Computed values

formula  space group  functional  result
MnFePd14 intermetallic  P4/mmm  r2SCAN + spin-orbit coupling  magnetocrystalline anisotropy K -0.47 MJ/m³; magnetic anisotropy ΔE -0.35 meV per magnetic atom; spin magnetization 0.59 T
pyrochlore manganese pyroantimonate  -  r2SCAN + spin-orbit coupling  magnetocrystalline anisotropy K 0.097 MJ/m³; magnetic anisotropy ΔE 0.040 meV per magnetic atom
cesium europium vanadium oxide Cs2EuV4O12  P4/mmm  DFT (r2SCAN)  electric field gradient Vzz at Cs -5.10 ×10²¹ V/m²; EFG asymmetry parameter η at the Cs site 0.68; magnitude of the Cs quadrupole coupling constant 0.423 MHz; frequency of the uppermost Cs NQR line 0.086 MHz; electric field gradient Vzz at V -3.78 ×10²¹ V/m²; EFG asymmetry parameter η at the V site 0.95
cesium uranium sulfide CsU2S4  P2/m  r2SCAN+rVV10  average volume per atom 33.5 Å³/atom
Na4Au2SbAs  Amm2  DFT (r2SCAN)  mean Na Bader volume 10.4 Å3; mean Au Bader volume 32.9 Å3; mean Sb Bader volume 46.3 Å3; mean As Bader volume 38.9 Å3
C2H2ClN3  Pca21  r2SCAN+rVV10  shortest H–N bond length 1.04 angstrom; shortest C–H bond length 1.08 angstrom; shortest C–N bond length 1.32 angstrom; shortest C–Cl bond length 1.70 angstrom
Zr4FeRh3  P4/mmm  DFT (r2SCAN)  electric field gradient Vzz at Fe 1.55 ×10²¹ V/m²; EFG asymmetry parameter η at the Fe site 0.00
4H-niobium diselenide  P-6m2  r2SCAN+rVV10  per-atom electron population of the occupied Nb(4d) states 4.1; per-atom electron population of the occupied Se(4p) states 4.3; barycentre of the filled part of the Se 4p band referenced to the Fermi energy -3.05 eV
CsK2As  Fm-3m  r2SCAN+rVV10  convex hull distance ΔE_hull 0.0 meV per atom; E_coh 1.90 eV per atom; ρ 3.47 g/cm3
Ni3Zn2Al intermetallic  P-3m1  DFT (r2SCAN)  average Bader charge of Ni -0.74 e; average Bader charge of Zn 0.21 e; average Bader charge of Al 1.81 e
potassium thallium manganese oxide K3Tl3MnO8  R-3m  r2SCAN + spin-orbit coupling  magnetocrystalline anisotropy K 0.074 MJ/m³; magnetic anisotropy ΔE 0.11 meV per magnetic atom
sodium magnesium aluminum hydride NaMgAlH6  P42nm  DFT (r2SCAN)  convex hull distance ΔE_hull 39 meV per atom; E_coh 2.45 eV per atom; ρ 1.47 g/cm3
o-diphosphorus pentoxide  -  DFT (r2SCAN)  electric field gradient Vzz at P -6.43 ×10²¹ V/m²; EFG asymmetry parameter η at the P site 0.25
rubidium silver thulium chloride RbAgTmCl5  C2/c  r2SCAN+rVV10 shifted to the HSE06 gap  refractive index at 589 nm in a direction 28° from the a axis 1.72; refractive index at 589 nm at 44° to the c axis 1.75; index of refraction along b at a wavelength of 589 nm 1.76
ZrCuZn3 intermetallic  P21/m  DFT (r2SCAN)  heat of formation -0.21 eV per atom
sodium chromium bromide Na2CrBr4  C2/m  r2SCAN+U+rVV10 shifted to the HSE06 gap  direct-transition absorption onset at α = 1 × 10⁴ cm⁻¹ 3.18 eV; calculated absorption onset relative to the band gap 0.08 eV; direct-transition absorption onset at α = 10 × 10⁴ cm⁻¹ 5.17 eV; α_dir(589 nm) 0.00 per μm; ideal solar cell efficiency for a 0.5 μm thick absorber with direct absorption only 1.6 %